Computed values

When a Zn atom (neighbours O at 1.91, 1.93 and 1.95 Å; nearest metal Zn at 2.88 Å; 2.29 Å from the defect) at an O vacancy (charge +1; the missing O was bonded to 2 In and 1 Zn; nearest metals In at 2.0 Å, In at 2.1 Å, Zn at 2.3 Å, Zn at 2.9 Å and Ga at 3.6 Å) in amorphous In-Ga-Zn oxide (In:Ga:Zn = 2:1:2) is calculated with r2SCAN (remark: not checked against measurements; a learned potential made the glass; it may ionize in a larger cell; the isotropic part lacks core polarization; this form is never the stable one in HSE06), the isotropic ⁶⁷Zn hyperfine coupling is 37.1 MHz, the principal ⁶⁷Zn hyperfine value (smallest in size) is 34.2 MHz, the principal ⁶⁷Zn hyperfine value (middle in size) is 34.3 MHz and the principal ⁶⁷Zn hyperfine value (largest in size) is 42.6 MHz.
When a freestanding nanowire (growth direction [110], diameter 1.2 nm) of ruthenium aluminide (space group Pm3̄m, #221) (36-atom Al₁₈Ru₁₈ repeat unit) is calculated with r2SCAN (remark: magnetic here, unlike the bulk, perhaps spuriously), the mean change in bond length on relaxing from the ideal cut is -1.4 % and the largest distance between nuclei across the wire is 10.9 Å.
When silicon (space group Fd3̄m, #227) (pure shear stress on the (111) plane in the [1̄1̄2] direction) is calculated with r2SCAN, the true shear stress (at 1.4% shear strain) is 0.87 GPa, the true shear stress (at 3.5% shear strain) is 2.21 GPa, the true shear stress (at 7% shear strain) is 4.56 GPa, the true shear stress (at 10.5% shear strain) is 7.02 GPa, the true shear stress (at 14% shear strain) is 9.43 GPa and the true shear stress (at 17.5% shear strain) is 11.6 GPa.
When gaseous Co(O2CH)2 (name: bis(formato)cobalt) is calculated with binary-encounter-Bethe (BEB) theory on Hartree-Fock orbitals with an ωB97M-V threshold (remark: not checked against measurements; Hartree-Fock's electronic state may differ from DFT's), the peak total electron-impact ionization cross section is 11.0 Å² and the electron energy at the peak of the ionization cross section is 106 eV.
We ran ωB97M-V/SMD//B3LYP-D4 with 12 explicit outer waters on [Pd(NH₃)₄]²⁺(aq) (SP-4 geometry, singlet spin state) (remark: a structure keeps a stray imaginary mode) and found that its total intrinsic atomic orbital charge on the outer waters is 0.25 e.
When HfCl4 adsorbed on a full inhibitor layer of (dimethylamino)trimethylsilane (bound by SiMe3(NMe2) + H* → SiC3H9* + C2H7N; 2.5 per nm²) on amorphous HfO₂ with 6.7 OH/nm² (surface cell area 1.19 nm², p = 10 Pa) is calculated with transition-state theory on ωB97M-V//r2SCAN+rVV10 (remark: not checked against measurements; one patch of a glass that a learned potential made; with estimated vibrations), the log10 of the equilibrium fractional coverage by the intact molecule, ignoring reactions (250 °C) is -0.2.
When SiCl₄ adsorbed on the clean GaN(101̄0) surface (1.01 intact molecules per nm²) is calculated with rev-vdW-DF2//r2SCAN+rVV10 (remark: not checked against measurements; at best metastable, as a reacted form is lower in r2SCAN+rVV10), the adsorption energy (negative if bound) is -0.53 eV.
We ran ωB97M-V//ωB97X-D3(BJ) on the gas-phase ion-pair dissociation e⁻ + AsOI₂ → AsOI⁺ + I⁻ + e⁻ (remark: not checked against measurements) and found that its thermochemical threshold energy at 0 K is 6.82 eV.